Calculated properties

r²SCAN+rVV10 with HSE06 band edges run on Pb3O4 (100)/Ge (110) junction finished: valence-band offset (Pb3O4 minus Ge) = -1.38 eV, conduction-band offset (Pb3O4 minus Ge) = -0.30 eV
r²SCAN+rVV10 with HSE06 band edges run on YCuS2 (001)/rhombohedral InSe (0001) junction finished: valence-band offset (YCuS2 minus InSe) = -0.21 eV, conduction-band offset (YCuS2 minus InSe) = 1.32 eV
r²SCAN+rVV10 with HSE06 band edges run on Bi2Al4O9 (100)/LaOF (100) junction finished: valence-band offset (Bi2Al4O9 minus LaOF) = 0.26 eV, conduction-band offset (Bi2Al4O9 minus LaOF) = -2.27 eV
r²SCAN+rVV10 with HSE06 band edges run on MgCl2 (0001)/CdTe (110) junction finished: valence-band offset (MgCl2 minus CdTe) = -3.55 eV, conduction-band offset (MgCl2 minus CdTe) = 2.16 eV